DFT results

DFT-r2SCAN run on V3Mn2 (P4/mmm) finished: wavelength (dip in reflectance) = 470 nm, reflectance (dip in reflectance) = 50 %
DFT-r2SCAN run on RhSr2O4 (I4/mmm) finished: spin polarisation of current = -61 %
DFT-r2SCAN run on CaB6O10 (P2_1/c) finished: formation energy = -2.73 eV/atom
r2SCAN+rVV10 run on Rb3La2BiTe6 (C2/m) finished: electrons per atom (filled shells, Rb 4p) = 6.0, band centre from the valence band top (filled shells, Rb 4p) = -10.66 eV, electrons per atom (filled shells, La 5d) = 1.8, electrons per atom (filled shells, La 4f) = 0.2, band centre from the valence band top (filled shells, La 4f) = -0.50 eV, electrons per atom (filled shells, Bi 6s) = 2.0
r2SCAN+rVV10 run on Cs3K3HgCl8 (R-3m) finished: electrons per atom (filled shells, Cl 3p) = 5.8, band centre from the valence band top (filled shells, Cl 3p) = -0.95 eV
DFT-r2SCAN run on Ca2YAg2 (P4/mbm) finished: absorption of a small sphere in water (400 to 700 nm) = 34 μm²/μm³, absorption of a small sphere in water (700 to 1350 nm) = 5.4 μm²/μm³
r2SCAN+U run on NaNiZr2F11 (C2/m) finished: mean Bader charge (Na) = 0.92 e, mean Bader charge (Ni) = 1.55 e, mean Bader charge (Zr) = 2.90 e, mean Bader charge (F) = -0.75 e
DFT-r2SCAN run on CoMoW2B3 (Cmcm) finished: absorption of a small sphere in water (400 to 700 nm) = 12 μm²/μm³, absorption of a small sphere in water (700 to 1350 nm) = 3.9 μm²/μm³
r2SCAN+rVV10 run on RbTlZrBr6 (P-31c) finished: volume = 37.9 Å³/atom
DFT-r2SCAN run on Mg2BaLi2Si2 (R-3m) finished: resistivity times mean free path along worst axis = 313 ×10⁻¹⁶ Ω m²
r2SCAN+rVV10 run on C10H14N2NiO6 (P2_1) finished: bulk modulus = 22 GPa
DFT-r2SCAN run on RhV3Nb2 (P6_3/mmc) finished: shear modulus = 82.1 GPa, Young's modulus = 219 GPa, Poisson ratio = 0.33, density = 8.08 g/cm³, hydrostatic bulk modulus = 215 GPa, universal anisotropy index = 0.01
DFT-r2SCAN run on Mn4Cr5 (I4/mmm) finished: largest spin moment within a sphere = 3.66 μB
DFT-r2SCAN run on SrCaY2S4 (P2/m) finished: resistivity times mean free path along worst axis = 24.6 ×10⁻¹⁶ Ω m²
DFT-r2SCAN run on NbCuSi (I4/mmm) finished: mean Bader basin volume (Nb) = 14.7 Å³, mean Bader basin volume (Cu) = 11.8 Å³, mean Bader basin volume (Si) = 15.4 Å³
DFT-r2SCAN run on Ag2NO3Br (Pnma) finished: energy above hull = 0.0 meV/atom, cohesive energy = 3.26 eV/atom, density = 5.34 g/cm³; vs experiment: density 5.2 g/cm³ (single crystal)